Computed values

r2SCAN gives La3SrSbSe4 (P21/m) a ΔE_f of -2.1 eV per atom.

r2SCAN predicts that Li4FeNbSi2O9(O2) (Pm) has a ΔE_f of -2.4 eV per atom.

r2SCAN gives Bi2O3 (P42) a ΔE_f of -1.2 eV per atom. In the lab, Bi2O3 (P21/c) shows a formation enthalpy of -1.2 eV/atom (298 K).

r2SCAN+U gives MgNiZrO4 (P4/nmm) a ΔE_f of -2.7 eV per atom.

r2SCAN predicts that ordered LuVGe0.25Si0.75 (Amm2) has a ΔE_f of -0.6 eV per atom.

r2SCAN+rVV10 predicts that InScSb2 (Pc) (non-spin-polarized) has a ΔE_f of -0.6 eV per atom.

r2SCAN+rVV10 gives TiZn2Te4 (Pnnm) a ΔE_f of -0.6 eV per atom.

HSEsol gives InCsCl3 (Fm-3m) a ΔE_f of -1.6 eV per atom.

r2SCAN+U predicts that ReMo3O12 (P4) (non-spin-polarized) has a ΔE_f of -1.9 eV per atom.

r2SCAN gives Ni4Co (R-3m) a ΔE_f of 0.0 eV per atom.

r2SCAN+rVV10 gives Ta2S5 (Pm) a ΔE_f of -1.1 eV per atom.

PBEsol gives CoZr3Sc3Sb2 (P-62m) a ΔE_f of -0.6 eV per atom.